| formula | symmetry | case | method | result |
|---|---|---|---|---|
| Y<sub>2</sub>Ru<sub>3</sub>Cu | R-3m, no. 166 | - | r²SCAN | a-axis lattice constant 5.250 Å; c-axis lattice parameter 13.06 Å |
| LaOH | R-3m, no. 166 | Cl-on-O substitution, on 1 of 8 sublattice sites | HSE | a-axis lattice constant 4.140 Å; c-axis lattice parameter 19.90 Å; average distance from the dopant site to its 4 nearest neighbors 2.732 Å; ΔV<sub>atom</sub>/V<sub>atom</sub> 5.137 % |